| crystal | symmetry | system | theory | remark | ΔE$_{sub}$ [eV] |
|---|---|---|---|---|---|
| HfTiS$_{4}$ | Cmmm, No. 65 | Zr-for-Hf substitution, 1 in 4 | vdW-DF-cx | doubtful: it includes the strain energy of another functional's geometry | 0.03 |
| La$_{3}$Al$_{11}$ | C2/m, No. 12 | Zn-for-Al substitution (12-fold site), 1 in 22 | PET-OMAD-S (machine-learned potential) | - | 0.06 |